Simulation summary

Q: What does DFT-r2SCAN give for intermetallic TaAl<sub>3</sub> [I4/mmm, No. 139] (D0₂₂ lattice at a fixed pressure of 4 GPa, sheared on the (001) plane along [010], other stress components relaxed, stress and strain referenced to the compressed state)?
A: The true stress in shear at 21% strain is 19.9 GPa.

Task: estimate the DFT-r2SCAN result for intermetallic TiAl [P4/mmm, No. 123] (CuAu-type (L1_0), balanced biaxial tension within (100), zero stress normal to the plane) (remark: not checked against measurements; run without spin, though a magnetic state lies lower at the highest stress).
Answer: first-peak true stress of the perfect crystal in biaxial tension 9.96 GPa, engineering strain at the ideal biaxial strength 10 % and ideal-strength-to-biaxial-modulus ratio 0.052

Q: What does DFT-HSE06 give for a substitutional Y impurity at the Zr site complexed with a substitutional Ta impurity at the Zr site (YZr–TaZr) in monoclinic ZrO<sub>2</sub> [P2<sub>1</sub>/c, No. 14] (charge -1, spin 1/2, about C1 symmetry, nucleus: Zr with 7 O at 2.01 to 2.31 Å, 3.93 Å from the atom with the most spin) (remark: hardly checked against measurements for such a metal; the isotropic part is numerically unsure by about 3 MHz; the isotropic part lacks core polarization)?
A: The ⁹¹Zr isotropic hyperfine coupling constant is 3.82 MHz.

Q: What does HISS give for interstitial H complexed with the C vacancy (H<sub>i</sub>–V<sub>C</sub>) in 4H-SiC [P6<sub>3</sub>mc, No. 186] (at a hexagonal (h) C lattice site, total spin moment 0 μB in the +3 charge state and 1 μB in the +2 charge state, a metastable rather than ground state in the +3 charge state) (remark: one charge is never the lowest (negative U); this method missed its lab check)?
A: The (3+/2+) thermodynamic transition level above the valence band edge is 1.18 eV and the (3+/2+) thermodynamic transition level below the conduction band edge is 2.50 eV.

Task: estimate the harmonic transition-state theory on RPBE//rev-vdW-DF2 result for the reaction Ru(acac)3* → Ru(acac)2* + acac* on Ru(0001) precovered with 5.7 NH per nm² (1.59 nm² cell, acac: acetylacetonate) (remark: the barrier may be far too high, as the path may not begin at the reactant's lowest pose; any barrier to entering the layer is left out; DFT didn't follow the whole path; may be too fast, as any rise to the separated fragments isn't counted).
Answer: log10 of the reactive sticking probability at 300 °C, assuming no blocking by the layer -40.3

Task: estimate the DFT (LDA) result for the polar Pca2₁ phase of HfO<sub>2</sub> with 3.12 cat.% Ca and 6.25 cat.% Ta (zero stress, single Hf<sub>29</sub>Ta<sub>2</sub>CaO<sub>64</sub> SQS cell, homogeneous polarization switching with polar and spacer layers interchanged) (remark: not checked against measurements; another path to the same state is lower).
Answer: polarization switching barrier 126.5 meV per formula unit

Task: estimate the DFT-HSE06 result for interstitial O complexed with a substitutional P impurity at the Ge site (O<sub>i</sub>–P<sub>Ge</sub>) in zincblende SiGe [F-43m, No. 216] (an ordered alloy, charge 0, spin 1/2, about Cs symmetry, nucleus: Si with 4 Ge at 2.40 to 2.41 Å, 5.99 Å from the atom with the most spin, mean of 2 alike) (remark: this charge is never the stable one; probably depends on the cell's size; sensitive to the k-mesh).
Answer: Voronoi spin population of the atom 0.014 electrons, N<sub>s</sub>↑ − N<sub>s</sub>↓ in the atom's PAW sphere 0.002 electrons, p-projected spin magnetization within the atom's PAW sphere 0.002 electrons and atomic d spin population ρ<sub>d</sub> (PAW sphere) 0.001 electrons

Task: estimate the BEEF-vdW on rev-vdW-DF2 geometries result for an ordered monolayer of the carboxylic acid C13H23F3O2 (R-COOH → RCOO* + ½ H2, R = 12,12,12-trifluorododecyl) on clean Al(111) (remark: this kind of calculation missed its lab check).
Answer: packing density with the lowest energy per molecule among 3.63, 4.15 and 4.84 3.63 molecules/nm²

Q: What does LAK on r²SCAN geometries give for the 84 O atoms in a-GaZnO (Ga:Zn = 1:2) (pristine, quenched model 6) (remark: such values missed their lab check; a learned potential made the glass)?
A: The mean absolute ¹⁷O quadrupolar coupling constant C_Q over all sites is 3.41 MHz, the ¹⁷O QCC C_Q (mean magnitude over the 42 oxygen atoms coordinated to 3 metal centers) is 4.35 MHz and the ¹⁷O QCC C_Q (mean magnitude over the 42 oxygen atoms coordinated to 4 metal centers) is 2.47 MHz.

Task: estimate the HSE06 on r²SCAN+rVV10 geometries result for rock salt GaN with Be on 4.17% of the cation sites and Hf on 4.17% of the cation sites (stress-free, one quasi-random Ga44Be2Hf2N48 cell) (remark: the same calculation in r2SCAN+rVV10 missed its lab check).
Answer: total energy relative to the wurtzite structure 861.3 meV per formula unit

Task: estimate the DFT-HSE06 result for oxygen interstitial in a-In<sub>2</sub>O<sub>3</sub> (site whose q = 0 relaxed structure is a peroxide, In–O distances 2.21 and 2.42 Å to one O and 2.25, 2.32 and 2.56 Å to its partner) (remark: a learned potential made the glass; not checked against measurements, and a related check on crystals missed; a single hole may be bound too weakly; one site in one model).
Answer: (0/1−) thermodynamic transition level below the conduction band edge 0.66 eV, (1−/2−) thermodynamic transition level below the conduction band edge 1.01 eV, acceptor ionization energy (0/1−) 1.22 eV and (1−/2−) thermodynamic transition level above the valence band edge 0.87 eV

Task: estimate the r²SCAN+rVV10 result for the band of the bend of OH bonded to Ta (one mode per cell) at the reacting site after the step Ta-O-H* + HfCl4 → Ta-O-HfCl3* + HCl (earlier: TaCl5 binds at O-H and loses Cl as HCl, then H2O replaces the grafted group's Cl with OH, releasing HCl (four times)) on α-cristobalite SiO2(101) with 4.9 single silanols per nm² (1.6 nm² cell) (remark: not checked against measurements; the product may have lower forms).
Answer: IR intensity per cell from the dynamic dipole normal to the surface 36 km/mol

Task: estimate the r²SCAN on r²SCAN+rVV10 geometries result for a surface F atom (bonded to Si of the adsorbate; 0.2 Å above the adsorbate-free surface's top heavy atom) beside reacted Si(OEt)4 (split into C6H15FO3Si (with F from the slab, with no bond to the surface) and C2H5O (on Si)) on Si(100)-(2×1) with two F atoms per dimer, one at each end (adsorbate coverage of 0.85 per nm²) (remark: other products may be lower).
Answer: ground-state partial charge on F from Bader analysis -0.86 e and Q<sub>Bader</sub> of F (final state, incl. core-hole charge) -0.04 e

Task: estimate the PBEsol ΔSCF on r²SCAN geometries result for a substitutional Au impurity at the Ga site (AuGa) in monoclinic Ga<sub>2</sub>O<sub>3</sub> (charge -2, on the Ga site with 6 O at 1.94 to 2.07 Å, atom: O with 2 Ga at 1.86 to 1.88 Å and 1 Au at 2.04 Å, 2.0 Å from the defect) (remark: such values missed their lab check).
Answer: O 1s BE shift referenced to the same crystallographic site in the pristine host -0.87 eV and ΔE<sub>B</sub>(O 1s) relative to the perfect-crystal O site average -1.09 eV

Task: estimate the RPBE result for Ti3 cluster on Rh(111) (lowest-lying isomer found, unreacted with the support) (remark: the same calculation in r2SCAN+rVV10 missed its lab check; rests on an intact structure that is metastable against reacting with the surface).
Answer: energy cost of splitting off one atom as an isolated adatom -0.35 eV

Task: estimate the G0W0@ωB97X-D3(BJ)//ωB97X-D3(BJ) result for gaseous AlHI2 (name: hydridodiiodoaluminium) (remark: not checked against measurements).
Answer: binding energy of occupied level 2, counted from the highest, with levels of like energy grouped 10.3 eV, binding energy of occupied level 3, counted from the highest, with levels of like energy grouped 10.7 eV, binding energy of occupied level 4, counted from the highest, with levels of like energy grouped 11.6 eV, binding energy of occupied level 5, counted from the highest, with levels of like energy grouped 12.0 eV, binding energy of occupied level 6, counted from the highest, with levels of like energy grouped 14.6 eV and binding energy of occupied level 7, counted from the highest, with levels of like energy grouped 21.3 eV

Q: What does BEEF-vdW on rescaled rev-vdW-DF2 geometries give for the Si-terminated CoSi<sub>2</sub>(111) surface with one Si atom at 4.5 Å depth replaced by Pd (remark: the same calculation in rev-vdW-DF2 missed its lab check on pure metals; the thin clean slab is slightly more stable with its upper planes slid)?
A: The formation energy of substitutional Pd on the Si site (referenced to the elemental solids) is 0.87 eV and the segregation energy ΔE<sub>seg</sub> referenced to a like site 6.1 Å beneath the surface (negative values favour this site) is -0.01 eV.

Q: What does DFT-r2SCAN give for an O atom (bonded to 3 Ga; 2.95 Å from the defect) at an O vacancy with one H 4.1 Å away (charge -1; as H on metal; the missing O was bonded to 2 Ga and 1 Zn; the metals nearest to the vacant site are Zn at 1.3 Å, Ga at 1.4 Å, Ga at 2.5 Å, Ga at 3.3 Å and Ga at 3.7 Å) in a-GaZnO (Ga:Zn = 2:1) (remark: such values missed their lab check; a learned potential made the glass; metals trap two of the electrons; includes a lasting rearrangement of the glass)?
A: The ¹⁷O quadrupole coupling constant (C_Q) is 4.83 MHz and the quadrupolar asymmetry parameter η<sub>Q</sub> is 0.72.

Task: estimate the rev-vdW-DF2 result for an ordered monolayer of C6H6O (R-OH → RO* + H*, R = phenyl, H* on a surface anion) on pristine RuO<sub>2</sub>(110) (5.1 molecules/nm², 2 per cell) (remark: not checked against measurements; r2SCAN+rVV10's magnetism here may be an artefact).
Answer: work function of the unfunctionalized surface 5.68 eV

Task: estimate the HSE06 ΔSCF on r²SCAN geometries result for a Zn atom (neighbours O at 1.89, 1.93 and 1.96 Å; nearest metal Ga at 3.12 Å) in amorphous In-Ga-Zn-O (In:Ga:Zn = 3:1:1) (pristine, quenched model 8) (remark: not checked against measurements; a learned potential made the glass).
Answer: ΔBE(Zn 2p) relative to the Zn mean in the defect-free film 0.79 eV

Q: What does DFT-HSE06 give for a substitutional Mg impurity at the Hf site complexed with a substitutional C impurity at the O site (MgHf–CO) in hafnium oxide HfO<sub>2</sub> [Pca2<sub>1</sub>, No. 29] (charge +1, spin 1/2, on the O site with 3 Hf at a mean 2.10 Å, about C1 symmetry, nucleus: O with 1 Mg at 2.03 Å and 3 Hf at 2.14 to 2.22 Å, 3.21 Å from the atom with the most spin) (remark: the electron may be partly the host's own)?
A: The a<sub>iso</sub>(¹⁷O) is -8.73 MHz, the ¹⁷O dipolar hyperfine coupling T (A∥ = a<sub>iso</sub> + 2T) is -2.07 MHz, the C<sub>Q</sub>(¹⁷O) is 1.47 MHz, the electric field gradient asymmetry parameter is 0.20, the Voronoi spin population of the atom is 0.019 electrons and the N<sub>s</sub>↑ − N<sub>s</sub>↓ in the atom's PAW sphere is 0.001 electrons.

Task: estimate the DFT-HSE06 result for a substitutional As impurity at the S site (AsS) in Zn<sub>4</sub>SeS<sub>3</sub> [P-43m, No. 215] (alloy with an ordered atomic arrangement).
Answer: nearest-neighbour As–Se distance, charge state +2 2.43 angstrom, Δr(As) from the lattice site, q = +2 0.75 angstrom, nearest-neighbour As–Zn distance, charge state +1 2.52 angstrom, Δr(As) from the lattice site, q = +1 0.01 angstrom, nearest-neighbour As–Zn distance, charge state 0 2.39 angstrom and Δr(As) from the lattice site, q = 0 0.08 angstrom

Q: What does r²SCAN+rVV10 give for C<sub>2</sub>H<sub>4</sub> adsorbed on the bare (111) facet of Ni (associative (non-dissociative) adsorption at 1.20 nm⁻²) (remark: this method missed its lab check)?
A: The binding energy to the surface (negative if bound) is -1.29 eV.

Q: What does binary-encounter-Bethe (BEB) theory on G0W0 levels//ωB97X-D3(BJ) give for gaseous MnCp(CO)(NH3) (name: ammine(carbonyl)(cyclopentadienyl)manganese) (remark: not checked against measurements; a ground state's spin is unsure)?
A: The electron-impact TICS at 50 eV is 22.8 Å², the electron-impact TICS at 70 eV is 24.3 Å², the electron-impact TICS at 100 eV is 24.0 Å², the electron-impact TICS at 200 eV is 19.7 Å², the electron-impact TICS at 500 eV is 12.0 Å² and the electron-impact TICS at 1000 eV is 7.37 Å².

Task: estimate the DFT-PBEsol result for the Zn impurity on the (111) surface of Cu [Fm-3m, No. 225] (substitutional Zn in the topmost Cu layer at the base of a close-packed step (type B, triangular microfacet), Zn–Zn spacing 7.6 Å along the step, unreconstructed vicinal (332) with 11.7 Å terraces).
Answer: vertical position with respect to the bulk-terminated step edge (positive upward) -2.03 angstrom, signed horizontal distance from the ideal, unrelaxed step edge (downhill positive) 0.82 angstrom and shortest zinc-copper distance 2.48 angstrom

Q: What does r²SCAN+rVV10 give for a surface Co atom (bonded to 9 Co, and to C and O of the adsorbate; 0.1 Å above the adsorbate-free surface's top heavy atom) beside the adsorbed product of the step OMe* → H2C=O* + H* (earlier: OMe is adsorbed alone) on clean Co(0001) (adsorbate coverage of 1.19 per nm²) (remark: the product may have lower forms)?
A: The length of the shortest cobalt–cobalt bond is 2.40 angstrom, the longest Co–Co bond length is 2.57 angstrom, the d(Co–C_ads) is 1.98 angstrom and the d(Co–O_ads) is 2.08 angstrom.

Q: What does harmonic transition-state theory on r²SCAN+rVV10//rev-vdW-DF2 give for the reaction Ir(CH2CHCHCH2)(Cp)* → Ir(CH2CHCHCH2)* + (Cp)* on Ir(211) precovered with 5.5 H per nm² (A = 1.82 nm²) (remark: the same calculation in rev-vdW-DF2 missed its lab check on clean surfaces' barriers; the barrier may be far too high, as the path may not begin at the reactant's lowest pose; DFT didn't follow the whole path; may be too fast, as any rise to the separated fragments isn't counted)?
A: The log10 of the forward rate constant in s⁻¹ at 200 °C is -3.2, the log10 of the forward rate constant in s⁻¹ at 300 °C is -0.6, the log10 of the forward rate constant in s⁻¹ at 400 °C is 1.3 and the log10 of the reactive sticking probability at 300 °C, assuming no blocking by the layer is 0.0.

Task: estimate the ωB97M-V/C-PCM//B3LYP-D4 result for H<sub>3</sub>PO<sub>4</sub>-induced splitting of In(OH)<sub>2</sub>(H<sub>2</sub>O)-NH<sub>2</sub> (InN model cluster) at its In–N bond under aqueous conditions (3 additional explicit H₂O, etchant at 1 mol L⁻¹, path starting with binding of the new group at the metal center) (remark: this method missed its lab check; includes the metal's uptake of water; the metal may hold too few waters).
Answer: ΔG(separated reactants → reactant complex) at 25 °C -55.1 kJ/mol, Gibbs free energy of the first intermediate (bond intact, new non-water ligand on the metal) relative to the separated reactants at 25 °C -84.4 kJ/mol, Gibbs energy at 25 °C of the second transition state, where the indium–oxygen bond forms, referenced to infinitely separated reactants -61.1 kJ/mol, relative Gibbs energy ΔG of INT2 (bond uncleaved, incoming non-water group bound to the metal, 25 °C, separated reactants as zero) -80.1 kJ/mol and free energy of the third transition state (In-N bond breaking) with respect to the isolated reactants at 25 °C -29.5 kJ/mol

Q: What does r²SCAN+rVV10 give for a C atom (bonded to H and 2 C) of intact adsorbed hexafluoroacetylacetone (enol) on bare, unpassivated (101) surface of the anatase polymorph of TiO<sub>2</sub> (adsorbate coverage of 0.86 per nm²) (remark: at best metastable, as a reacted form is lower)?
A: The bond length d(C-H) is 1.08 angstrom, the length of the shortest carbon–carbon bond is 1.34 angstrom, the longest C–C bond length is 1.50 angstrom and the Δz above the uppermost heavy atom of the adsorbate-free surface is 2.2 angstrom.

Q: What does r²SCAN molecular dynamics give for the recoil ejection of GeCl from the surface of clean Ge(100)-p(2×2) (buckled dimers) + 0.8 HCl/nm² (GeCl group with 3 Ge–Ge bonds to the solid and its Ge at 2.04 Å below the outermost atom, launched as a whole with 6.716 eV along the outward normal, 1.28 nm² surface cell, T = 0 K, single trajectory)?
A: The E<sub>kin</sub>,⊥(GeCl) at t = 165.79 fs is 0.85 eV, the E<sub>kin</sub>,⊥(GeCl) at t = 209.79 fs is 0.61 eV and the E<sub>kin</sub>,⊥(GeCl) at t = 260.39 fs is 0.46 eV.

Q: What does r²SCAN with semicore states give for a Zn atom (bonded to 4 O at 1.90 to 2.00 Å) in amorphous In-Ga-Zn-O (In:Ga:Zn = 2:1:3) (pristine, quenched model 6) (remark: such values missed their lab check; a learned potential made the glass)?
A: The ⁶⁷Zn quadrupole coupling C_Q (eQV_zz/h) is -20.5 MHz.

Q: What does r²SCAN+rVV10 give for the polar Pca2₁ phase of ZrO<sub>2</sub> with 6.25 cat.% Y and 3.12 cat.% Mo (zero external stress, random alloy modelled by one Zr<sub>29</sub>Y<sub>2</sub>MoO<sub>64</sub> SQS)?
A: The effective coordination number around O is 3.3 and the average bond length of O is 2.138 angstrom.